DFT results

[DFT (r2SCAN)] Ba5Pt2Ga2O5(111) surface (space group #123): surface energy γ = 0.7 J/m^2
[r²SCAN+rVV10] Ba2YCu2Si2 (space group R-3m), (0001) surface: surface energy γ = 0.4 J/m^2
[HSE06+TS (on r²SCAN+U+rVV10's structures)] Mn13V2O30 (space group #148), scheme: MBD-FI, parts: layers: HSE06 exfoliation energy E_exf with TS dispersion correction = 23.5 meV/Å²
[hybrid DFT (HSE06)] Na4ZnTeO6 (space group #12): E_f = -1.5 eV/atom